First-principles data

* Co$_3$Pt in Pmmn, #59, double counting: fixed, bands: r2scan, kelvin: 600: r2SCAN+DMFT at 600 K with a fixed double counting, paramagnetic DMFT-calculated electronic gap of the paramagnet 0.0 eV, maximum persistent local moment μ$_{loc}$ (one Cartesian component, paramagnetic DMFT) 0.80 μ_B, maximum root-mean-square z component of the instantaneous local moment in DMFT 1.62 μ_B
* HgZnAs2 in P42/m: r2SCAN crystal density 6.36 g/cm^3, ΔE vs. competing phases 129 meV per atom, crystal binding energy relative to isolated atoms 1.96 eV/atom
* TiTcO$_4$ in I4$_1$md, #109: r2SCAN+U net magnetic moment μ 0.00 μ_B/atom
* Tl2Re3Cl18 in P1: r2SCAN+rVV10 net magnetic moment μ 0.00 μ_B/atom
* Ni3Ti5Cl24 in C2/m: r2SCAN+U+rVV10 crystal density 2.76 g/cm^3, ΔE vs. competing phases 49 meV per atom
* Cu9Co8Se16 in I-42m, (101) surface: r2SCAN specific surface energy 0.52 J/m²
* Ba$_3$NiTe$_4$ in Cmcm, #63: r2SCAN (remark: the magnetic order is undecided) maximum local moment m$_{max}$ 0.35 μ_B, μ$_{0M}$ 0.00 T, Fermi-level spin polarization magnitude 0.00 %, energy of the lowest non-ferromagnetic order relative to the ferromagnetic state -1 meV per magnetic atom
* Mn2FeO6 in P-31m: r2SCAN+U+rVV10 net magnetic moment μ 0.89 μ_B/atom